Computed values

Within PBE, the (11-20) surface of CoNiSi2As2 in R3m (8.2 Å film) is found to have a WF of 4.60 eV. Within PBE, the (10-10) facet of hcp Cd (thickness t = 15.2 Å) is found to have a WF of 3.98 eV. As measured, Cd (A3, P63/mmc) has a work function of 4.1 eV. The (10-10) facet of trigonal TaNb2C3 in P-3m1 (thickness t = 8.2 Å) was studied in PBE, where its WF equals 4.13 eV. A 2D sheet of monoclinic TaSn3Se8 in C2/m (2 layers thick) was studied in optB86b-vdW, where its WF equals 5.65 eV.